DFT results

When B₂H₆ on Ta-ended bare θ-TaN(0001) (coverage 1.12 per nm², reacted: split into BH (on Ta), 3 × H (on Ta) and BH2 (on Ta), 5 B-H bonds opened) is calculated with vdW-DF2 (remark: the surface is metastable, as it has a lower form), the shortest adsorbate–surface B–Ta distance is 2.18 angstrom.